Calculated properties

With DFT (r2SCAN), we obtain for In$_2$O$_3$ in #206 (bixbyite, sheared along [1$\bar{1}$1] on (011) planes, other stresses held at zero) a normal strain ε$_n$ across the shear plane at γ = 21% of -0.6 %, a normal strain ε$_n$ across the shear plane at γ = 24.5% of -0.4 % and a normal strain ε$_n$ across the shear plane at γ = 28% of 0.1 %.
Calculations on CdSe in #186 (WZ, (0001)[1$\bar{1}$00] shear loading, other σ$_{ij}$ = 0) with DFT (r2SCAN) yield a normal strain ε$_n$ across the shear plane at γ = 1.4% of 0.0 %, a normal strain ε$_n$ across the shear plane at γ = 3.5% of 0.0 %, a normal strain ε$_n$ across the shear plane at γ = 7% of 0.0 %, a normal strain ε$_n$ across the shear plane at γ = 10.5% of 0.0 %, a normal strain ε$_n$ across the shear plane at γ = 14% of 0.0 % and a normal strain ε$_n$ across the shear plane at γ = 17.5% of -0.2 %.
Calculations on Y2O3 in Ia-3 (bixbyite-type structure, in shear on (011) along [100], other stresses relaxed) with DFT (r2SCAN) yield a normal strain ε$_n$ across the shear plane at γ = 21% of -0.4 %, a normal strain ε$_n$ across the shear plane at γ = 22.8% of -0.2 % and a normal strain ε$_n$ across the shear plane at γ = 24.5% of -0.1 %.
Calculations on W in #223 (A15 phase, pure shear stress on the (001) plane in the [010] direction) with DFT (r2SCAN) yield a normal strain ε$_n$ across the shear plane at γ = 21% of 0.9 %, a normal strain ε$_n$ across the shear plane at γ = 24.5% of 1.2 %, a normal strain ε$_n$ across the shear plane at γ = 28% of 1.3 %, a normal strain ε$_n$ across the shear plane at γ = 31.5% of 1.5 %, a normal strain ε$_n$ across the shear plane at γ = 35% of 1.6 % and a normal strain ε$_n$ across the shear plane at γ = 38.5% of 1.8 %.
Calculations on HfN in #225 ((111)[11$\bar{2}$] shear loading, all other σ$_{ij}$ = 0) with DFT (r2SCAN) (remark: past the first instability in r2SCAN) yield a normal strain ε$_n$ across the shear plane at γ = 49% of 19.7 %.
With DFT (r2SCAN), we obtain for Ru in Fm-3m (in biaxial tension in (110), equal strains in the plane, free along its normal) (remark: past the first instability in r2SCAN) a perpendicular strain ε$_⊥$ at an in-plane biaxial strain of 15% of -7.2 % and a perpendicular strain ε$_⊥$ at an in-plane biaxial strain of 16% of -8.2 %.
With DFT (r2SCAN), we obtain for MgF$_2$ in #136 (rutile-type, [001] shear of (110) planes, otherwise stress-free) a normal strain ε$_n$ across the shear plane at γ = 1.4% of 0.0 %, a normal strain ε$_n$ across the shear plane at γ = 3.5% of 0.0 %, a normal strain ε$_n$ across the shear plane at γ = 7% of 0.2 %, a normal strain ε$_n$ across the shear plane at γ = 10.5% of 0.5 %, a normal strain ε$_n$ across the shear plane at γ = 14% of 0.9 % and a normal strain ε$_n$ across the shear plane at γ = 17.5% of 1.4 %.
Calculations on SiC in F-43m (in biaxial tension in (100), equal strains in the plane, free along its normal) with DFT (r2SCAN) yield a perpendicular strain ε$_⊥$ at an in-plane biaxial strain of 0.8% of -0.5 %, a perpendicular strain ε$_⊥$ at an in-plane biaxial strain of 2% of -1.3 %, a perpendicular strain ε$_⊥$ at an in-plane biaxial strain of 4% of -2.7 %, a perpendicular strain ε$_⊥$ at an in-plane biaxial strain of 6% of -4.1 %, a perpendicular strain ε$_⊥$ at an in-plane biaxial strain of 8% of -5.6 % and a perpendicular strain ε$_⊥$ at an in-plane biaxial strain of 10% of -7.1 %.
With DFT (r2SCAN), we obtain for IrAl$_3$ in #194 (Na$_3$As prototype, fully relaxed shear in the (01$\bar{1}$0)[2$\bar{1}$$\bar{1}$0] slip system) a normal strain ε$_n$ across the shear plane at γ = 1.4% of 0.0 %, a normal strain ε$_n$ across the shear plane at γ = 3.5% of 0.1 %, a normal strain ε$_n$ across the shear plane at γ = 7% of 0.1 %, a normal strain ε$_n$ across the shear plane at γ = 10.5% of -0.3 %, a normal strain ε$_n$ across the shear plane at γ = 14% of -0.5 % and a normal strain ε$_n$ across the shear plane at γ = 17.5% of -0.6 %.
With DFT (r2SCAN), we obtain for Ti$_2$AlC in #194 (MAX phase, shear on the (0001) plane in the [2$\bar{1}$$\bar{1}$0] direction, all other stress components relaxed) a normal strain ε$_n$ across the shear plane at γ = 1.4% of 0.0 %, a normal strain ε$_n$ across the shear plane at γ = 3.5% of 0.1 %, a normal strain ε$_n$ across the shear plane at γ = 7% of 0.5 %, a normal strain ε$_n$ across the shear plane at γ = 10.5% of 0.9 %, a normal strain ε$_n$ across the shear plane at γ = 12.2% of 1.2 % and a normal strain ε$_n$ across the shear plane at γ = 14% of 1.5 %.